DFT results

[scalar-relativistic r2SCAN] isolated neutral Rh–Tl atom pair, lowest-energy spin-unrestricted solution found: expectation value of S² (1.5 Å apart) = 0.00, expectation value of S² (1.6 Å apart) = 0.00, expectation value of S² (1.8 Å apart) = 0.00, expectation value of S² (2 Å apart) = 0.30, expectation value of S² (2.2 Å apart) = 2.01, expectation value of S² (2.4 Å apart) = 2.01
[rev-vdW-DF2] RuOCp adsorbed on Ru(0001): shortest bond from adsorbate Ru to surface Ru = 2.53 Å, shortest bond from adsorbate O to surface Ru = 2.04 Å, longest Ru-C bond length within the adsorbate = 2.23 Å, longest C-C bond length within the adsorbate = 1.44 Å, Ru-O bond length within the adsorbate = 2.09 Å
[HSE06-D3//r2SCAN+rVV10] MeOH adsorbed on amorphous HfO2 with 6.7 OH per nm², adsorbed without dissociation, 0.84/nm² (remark: not checked against measurements; one small patch, and a learned potential made the glass): adsorption energy (negative if bound) = -1.05 eV
[rev-vdW-DF2] dissociation of Al(Me-amd)Cl* into Al(Me-amd)* and Cl* on Al/Ni-terminated NiAl(110), Me-amd: N,N'-dimethylacetamidinate: Al-Cl distance in the transition state (breaking bond) = 3.23 Å, magnitude of the transition state's imaginary frequency (rigid slab) = 32 cm-1, net Bader charge on the adsorbate in the transition state = 0.21 e, zero-point correction to the forward barrier = -0.03 eV
[HSE06] H_i in the interfacial region of SiO₂ on Si(111), bonded to 2 Si (charge +1) or 1 Si (charge -1), 9.0 Å into Si from interface 2 (remark: one site in one model): net spin moment (charge state -1) = 0.00 μB, length of the H atom's shortest bond, to Si (charge state -1) = 1.699 Å, intrinsic atomic orbital (IAO) charge of the H atom (charge state -1) = -0.25 e
[r2SCAN+rVV10] 1,2,4-triazole adsorbed on β-Si3N4(0001) with 6.0 F and 6.0 NH per nm², coverage 0.67 per nm², intact: net Bader charge on the adsorbate = 0.03 e, vacuum level shift on adsorption = -0.02 eV
[B2GP-PLYP-D3(BJ)//ωB97X-D3(BJ)] cleavage of the CoI₂–I bond in gas-phase CoI₃ (remark: not checked against measurements): bond dissociation energy at 0 K = 1.05 eV
[r2SCAN-D4//ωB97X-D3(BJ)] the gas-phase ion-pair formation e⁻ + MoPhF5 → MoF5⁻ + Ph⁺ + e⁻ (remark: not checked against measurements): thermochemical threshold energy at 0 K = 7.01 eV
[r²SCAN] amorphous oxide with a metal composition of In:Ga:Zn = 1:3:2, O atom (bonded to 1 In and 2 Ga; 3.77 Å from the defect) at interstitial H (charge -1; as H on metal; nearest metals Ga at 1.6 Å, Zn at 1.8 Å, Ga at 3.0 Å, Ga at 3.3 Å and Zn at 3.4 Å) (remark: such values missed their lab check; a learned potential made the glass; usually not the lowest form at this charge): quadrupole coupling C_Q of ¹⁷O = 5.14 MHz, field-gradient asymmetry η = 0.53
[LAK on r2SCAN geometries] amorphous oxide with a metal composition of In:Ga:Zn = 3:2:1, In atom (bonded to 6 O; 3.70 Å from the defect) at an O vacancy (charge 0; the missing O was bonded to 2 In, 1 Ga and 1 Zn; nearest metals Zn at 1.7 Å, Ga at 1.7 Å, In at 2.6 Å, In at 3.0 Å and In at 3.7 Å) (remark: such values missed their lab check, which had only other elements; a learned potential made the glass): quadrupole coupling C_Q of ¹¹⁵In = 195 MHz
[B3LYP-D4/C-PCM with no outer waters] [IrCl₆]²⁻(aq), six-coordinate octahedral, total spin 1/2: zero-point energy = 17.1 kJ/mol, harmonic wavenumber of the symmetric stretch of the bonds to Ir = 323 cm-1, coordination number of Ir = 6
[LAK on r2SCAN geometries] low-density non-crystalline InGaZnO₄ (mass density 5.24 g/cm³), O atom (bonded to 2 In and 2 Zn; 3.70 Å from the defect) at an O vacancy holding two H (charge +2; as one H on metal and a hydroxyl; the missing O was bonded to 2 In and 2 Zn; nearest metals In at 2.0 Å, In at 2.2 Å, Zn at 2.2 Å, Zn at 2.3 Å and Ga at 3.4 Å) (remark: such values missed their lab check; a learned potential made the glass): quadrupole coupling C_Q of ¹⁷O = 2.30 MHz